Calculated properties

We ran HSE on a neutral Ir vacancy (V<sub>Ir</sub>) (site 3 of 3) in Ir<sub>3</sub>NiSi<sub>2</sub> (space group P-4m2) (24-atom cell, from the pure elements) (remark: doubtful: it includes the strain energy of another functional's geometry) and found that its formation energy is 2.13 eV.

We ran HSE on a neutral Mo-on-Pt antisite (Mo<sub>Pt</sub>) (next to 4 Mg and 8 Pt) in MgMoPt<sub>6</sub> (space group P4/mmm) (32-atom cell, from the pure elements) (remark: doubtful: it includes the strain energy of another functional's geometry) and found that its formation energy is 2.09 eV.

When a neutral native O interstitial (O<sub>i</sub>) in CaO<sub>7</sub>Ti<sub>2</sub>Zr (space group C2) (33-atom cell, from the pure elements) is calculated with r²SCAN, the formation energy is 0.67 eV.

When a neutral Al vacancy in Y4AlSe2 (space group P21/m) (28-atom cell, from the pure elements) is calculated with HSE (remark: doubtful: it includes the strain energy of another functional's geometry), the formation energy is 1.82 eV.

When a neutral O vacancy (next to 3 Ga and 1 Zn) in ZnGa5O8 (space group I-4m2) (28-atom cell, from the pure elements) is calculated with SevenNet-l3i5 (machine-learned potential), the formation energy is 4.26 eV.

We ran r²SCAN+rVV10+SOC on a neutral Zr-on-Mg antisite (Zr<sub>Mg</sub>) in Mg<sub>4</sub>Zr<sub>5</sub> (space group I4/mmm) (27-atom cell, Zr-rich) (remark: doubtful: it includes the strain energy of another functional's geometry) and found that its formation energy is 0.10 eV.

When a neutral native Sr interstitial (Sr<sub>i</sub>) in In<sub>3</sub>Mg<sub>5</sub>Sr<sub>2</sub> (space group P-4m2) (30-atom cell, from the pure elements) is calculated with HSE (remark: doubtful: it includes the strain energy of another functional's geometry), the formation energy is 0.17 eV.

We ran optB88-vdW on a neutral Y vacancy in Mg5Y (space group R32) (24-atom cell, Mg-rich) (remark: doubtful: it includes the strain energy of another functional's geometry) and found that its formation energy is 0.72 eV.

When a neutral native Ba interstitial (Ba<sub>i</sub>) in Ba<sub>3</sub>O<sub>7</sub>Sc<sub>2</sub> (space group I4/mmm) (24-atom cell, from the pure elements) is calculated with MACE-MPA-0 (machine-learned potential), the formation energy is -2.10 eV.

We ran r²SCAN+SOC on a neutral native Sn interstitial (Sn<sub>i</sub>) in Si<sub>5</sub>Sn (space group Cmc2<sub>1</sub>) (36-atom cell, Sn-rich) (remark: doubtful: it includes the strain energy of another functional's geometry) and found that its formation energy is 1.68 eV.

We ran GGA-PBEsol on a neutral O vacancy in tetragonal PdO (space group P42/mmc) (32-atom cell, O-rich) and found that its formation energy is 2.45 eV.

When a neutral C vacancy (V<sub>C</sub>) in CCuNb<sub>2</sub> MAX phase (32-atom cell, from the pure elements) is calculated with PET-MAD-S 1.6 (machine-learned potential), the formation energy is 2.65 eV.

We ran GGA-PBEsol on a neutral Ta vacancy (5-fold site) in Sc2Ta3C4 (space group C2/m) (27-atom cell, from the pure elements) and found that its formation energy is 5.89 eV.

We ran PET-MAD-S 1.6 (machine-learned potential) on a neutral Zr vacancy (V<sub>Zr</sub>) in Ga<sub>9</sub>YZr<sub>2</sub> (space group P4/mmm) (24-atom cell, from the pure elements) and found that its formation energy is 2.21 eV.

When a neutral Al vacancy (V<sub>Al</sub>) in Al<sub>2</sub>N<sub>6</sub>Sc<sub>3</sub>Y (space group P2/m) (24-atom cell, from the pure elements) is calculated with r²SCAN (remark: doubtful: a reported test of magnetic order or of stability may not show what is said of it), the formation energy is 6.59 eV.

When a neutral Pd vacancy (4-fold site) in MgLa2Pd3As4 (space group P-4m2) (40-atom cell, from the pure elements) is calculated with r²SCAN-L (remark: doubtful: it includes the strain energy of another functional's geometry), the formation energy is 1.02 eV.

We ran GGA-PBEsol on a neutral O vacancy (V<sub>O</sub>) (next to 1 Nb and 1 Ti) in Ba<sub>2</sub>NbO<sub>6</sub>Ti (space group P4/mmm) (30-atom cell, from the pure elements) and found that its formation energy is 6.30 eV.

We ran HSE on a neutral Zn-on-Cu antisite (site 1 of 2) in PtCu6Zn (space group P4/mmm) (32-atom cell, from the pure elements) (remark: doubtful: it includes the strain energy of another functional's geometry) and found that its formation energy is -0.29 eV.

When a neutral Au vacancy (site 2 of 5) in Au5Ag (space group Amm2) (36-atom cell, Ag-rich) is calculated with r²SCAN, the formation energy is 0.53 eV.

We ran SevenNet-0 (machine-learned potential) on a neutral Pd-on-As antisite (site 2 of 3) in Ca2MnPd3As4 (space group P-4m2) (30-atom cell, from the pure elements) and found that its formation energy is -0.50 eV.

We ran N12 on a neutral Ce vacancy (V<sub>Ce</sub>) (20-fold site) in B<sub>4</sub>CeNi (space group I4/mmm) (24-atom cell, from the pure elements) (remark: doubtful: it includes the strain energy of another functional's geometry) and found that its formation energy is 6.73 eV.

We ran r²SCAN+rVV10 on a neutral Mn vacancy (V<sub>Mn</sub>) in Co<sub>4</sub>InMn (space group F-43m) (24-atom cell, from the pure elements) and found that its formation energy is 2.29 eV.

When a neutral Pd vacancy (V<sub>Pd</sub>) (site 2 of 4) in Nb<sub>2</sub>Pd<sub>9</sub>Zn (space group P4/mmm) (24-atom cell, from the pure elements) is calculated with HSE (remark: doubtful: it includes the strain energy of another functional's geometry), the formation energy is 2.55 eV.

We ran r²SCAN on a neutral Pd vacancy (V<sub>Pd</sub>) in F<sub>6</sub>PdSb (space group Fm-3m) (32-atom cell, from the pure elements) and found that its formation energy is -1.09 eV.

We ran r²SCAN on a neutral Y vacancy (V<sub>Y</sub>) (next to 2 As, 1 Ga and 3 Se) in As<sub>2</sub>GaSe<sub>3</sub>Y<sub>6</sub> (space group C2/m) (36-atom cell, from the pure elements) and found that its formation energy is 3.36 eV.

When a neutral Se vacancy (V<sub>Se</sub>) (next to 1 Be) in BeMgSe<sub>2</sub> (space group Cm) (48-atom cell, from the pure elements) is calculated with GGA-PBEsol, the formation energy is 3.58 eV.

We ran r²SCAN+SOC on a neutral Al vacancy (V<sub>Al</sub>) (site 2 of 3) in Al<sub>3</sub>W (space group Pmm2) (32-atom cell, W-rich) (remark: doubtful: it includes the strain energy of another functional's geometry) and found that its formation energy is 1.94 eV.

When a neutral Cu vacancy (V<sub>Cu</sub>) (12-fold site) in Cu<sub>3</sub>Ga<sub>2</sub>Y (space group P6<sub>3</sub>/mmc) (36-atom cell, from the pure elements) is calculated with PET-MAD-S 1.6 (machine-learned potential), the formation energy is 1.28 eV.

When a neutral H interstitial (H<sub>i</sub>) in Pb<sub>5</sub>S<sub>5</sub>TeZn (space group P1) (24-atom cell, from the pure elements) is calculated with MS0 (remark: doubtful: it includes the strain energy of another functional's geometry), the formation energy is 0.86 eV.

We ran PET-OMat-S (machine-learned potential) on a neutral Cd-on-Yb antisite (Cd<sub>Yb</sub>) (14-fold site) in CdCu<sub>2</sub>Yb<sub>5</sub> (space group I4/mcm) (32-atom cell, from the pure elements) (remark: doubtful: it relaxed to a cell whose proportions differ from the given one's by over 8%) and found that its formation energy is -0.39 eV.

When a neutral Sn vacancy in SnTe (space group P-3m1) (36-atom cell, Te-rich) is calculated with HSE (remark: doubtful: it includes the strain energy of another functional's geometry), the formation energy is -0.60 eV.

We ran r²SCAN+rVV10 on a neutral O vacancy (V<sub>O</sub>) (next to 4 Cr) in magnesium chromite (space group Cmcm) (42-atom cell, from the pure elements) (remark: not the ground state) and found that its formation energy is 5.70 eV.